DFT results

monoclinic HfO2(-111), starting from the bare surface, with 2 F put in place of O at 0.8 per nm², recoil ejection of HfF from the surface, kick along the outward normal to the group HfF as a whole with ligands that it shared with its neighbours, which has 5 Hf-O, 1 Hf-F and 1 F-Hf bonds to the surface and whose Hf lies 1.23 Å below the highest atom, 1.31 nm² cell at 0 K, one trajectory after a recoil of 19.28 eV, the departing fragment being the kicked atoms with any ligands that hung on them, less any that have broken away
functional: r2SCAN molecular dynamics
remark: may be off, as the trajectory didn't conserve energy well
restoring force on the departing fragment at 13.57 fs: 6.39 eV/Å
restoring force on the departing fragment at 24.88 fs: 7.07 eV/Å
restoring force on the departing fragment at 39.9 fs: 6.79 eV/Å
restoring force on the departing fragment at 56.87 fs: 6.96 eV/Å
restoring force on the departing fragment at 79.72 fs: 6.02 eV/Å
restoring force on the departing fragment at 109.13 fs: 3.64 eV/Å